Simulation summary

With r2SCAN, we obtain for nickel silicide (Ni₂₅Si₉) (space group P3̄) a minimum site-exchange energy of two unlike atoms of 1.48 eV. With r2SCAN, we obtain for L12 MnNi3 (space group Pm-3m) a minimum site-exchange energy of two unlike atoms of 1.05 eV. Calculations on Cu2ZrSe3 (space group C2/m) with r2SCAN yield a minimum site-exchange energy of two unlike atoms of 1.59 eV. With r2SCAN, we obtain for PtZnBi (space group F-43m) a minimum site-exchange energy of two unlike atoms of 0.75 eV. Calculations on rubidium silver niobium selenide (Rb₂AgNbSe₄) (space group Fddd) with r2SCAN+rVV10 (remark: another defect is cheaper) yield a minimum site-exchange energy of two unlike atoms of 2.12 eV. Calculations on Ag₂CdSiSe₂S₂ (space group C2) with HSE06 yield a minimum site-exchange energy of two unlike atoms of 0.22 eV. Calculations on YFeAl₄ intermetallic (space group Pmma) with r2SCAN yield a minimum site-exchange energy of two unlike atoms of 1.44 eV. Calculations on NbFeSb half-Heusler with r2SCAN yield a minimum site-exchange energy of two unlike atoms of 3.67 eV.